amorphous In-Ga oxide (In:Ga = 1:5), O atom (bonded to 3 Ga; 3.02 Å from the defect) at interstitial H (charge -1; as H on metal; nearest metals Ga at 1.5 Å, In at 2.3 Å, Ga at 2.3 Å, Ga at 3.5 Å and Ga at 3.5 Å) by LAK on r2SCAN geometries (remark: such values missed their lab check; a learned potential made the glass; usually not the lowest form at this charge; includes a lasting rearrangement of the glass) -> quadrupole coupling C_Q of ¹⁷O 4.88 MHz
hydroxylated α-cristobalite SiO$_2$(101) with 4.9 single silanols per nm², reaction O-Mn(iPr-amd)* + H2 → O-MnH* + HiPr-amd (co-reactant's ligand exchange; following O-H* + Mn(iPr-amd)2 → O-Mn(iPr-amd)* + HiPr-amd; the grafted Mn is bonded to one O and one OH of the surface; iPr-amd = N,N'-diisopropylacetamidinato), 1.63 nm² simulation cell by transition-state theory on HSE06-D3(BJ)//r2SCAN+rVV10 (remark: r2SCAN+rVV10 missed its lab check on barriers; a lower path may exist; the products lie above the transition state) -> log10 of the rate of crossing the barrier in s⁻¹ (from the gas at 1 Torr, per free site, 100 °C) -9.3, log10 of the rate of crossing the barrier in s⁻¹ (from the gas at 1 Torr, per free site, 200 °C) -6.5, log10 of the rate of crossing the barrier in s⁻¹ (from the gas at 1 Torr, per free site, 300 °C) -4.8, log10 of the rate of crossing the barrier in s⁻¹ (from the gas at 1 Torr, per free site, 400 °C) -3.5
interstitial O near the interface of Al2O3 on As-terminated In0.5Ga0.5As(001), 0.4 Å into the In0.5Ga0.5As from interface 1, the upper As-terminated (001) face of In0.5Ga0.5As against Al2O3, bonded to 3 Al at charge 0, bonded to 3 Al at charge -2 by HSE (remark: one site in one model; the glass itself may hold the carrier; the defect moves or rebonds away from this site; its depth differs with its charge; this method missed its lab check) -> transition level above valence band of In0.5Ga0.5As (-1/-2) 0.50 eV, transition level below conduction band of In0.5Ga0.5As (-1/-2) 0.02 eV, transition level above valence band of amorphous Al2O3 (-1/-2) 4.52 eV, transition level below conduction band of amorphous Al2O3 (-1/-2) 0.92 eV
the reaction Ru(C6H6)(chd)* + O* → Ru(cyclo[CH2CHCHCHCHCH])(C6H6)* + OH* on Ru(10-11), chd: 1,3-cyclohexadiene by RPBE//rev-vdW-DF2 -> activation barrier from the separately adsorbed reactants 2.68 eV
cubic In$_2$O$_3$ (Ia-3) doped with 1.9×10²¹ cm⁻³ Br (4.17% of the O sites), periodically repeated neutral dopants, lattice constants fixed at the undoped r2SCAN values, no SOC by LAK on r2SCAN geometries (remark: the same calculation in HSE06 missed its lab check) -> Fermi level above the valence band edge 3.617 eV, rise of the absorption edge 1.728 eV, optical effective mass of the electrons 0.467 m_e, unscreened plasma energy 2.37 eV
gaseous MnMe(CO), name: carbonyl(methyl)manganese by binary-encounter-Bethe (BEB) theory on G0W0 levels//ωB97X-D3(BJ) (remark: not checked against measurements; a structure keeps a stray imaginary mode) -> electron-impact ionization rate coefficient (Maxwellian electrons, kT = 2 eV) 5.3e-16 m³/s, electron-impact ionization rate coefficient (Maxwellian electrons, kT = 3 eV) 3.1e-15 m³/s, electron-impact ionization rate coefficient (Maxwellian electrons, kT = 5 eV) 1.7e-14 m³/s, electron-impact ionization rate coefficient (Maxwellian electrons, kT = 10 eV) 7.7e-14 m³/s
Ta in Im-3m, S interstitial (S$_{i}$), preferred site, S with 6 Ta nearest neighbors, H$_2$S as S source and H$_2$ as by-product by RPBE on rescaled r2SCAN geometries (remark: not checked against measurements) -> solution energy (without zero-point energy) 0.28 eV, solution energy (with zero-point energy from r2SCAN) 0.23 eV
single adsorbed manganese atom on (110)-oriented tungsten strained 3% in biaxial tension by RPBE (remark: not checked against measurements; functionals disagree on its spin) -> hopping diffusion barrier in the easiest direction 0.337 eV